DFT results

Stillinger-Weber (force field) predicts that Hg₆SSe₅ in P3m1 has a cell volume per atom of 27.6 Å^3/atom.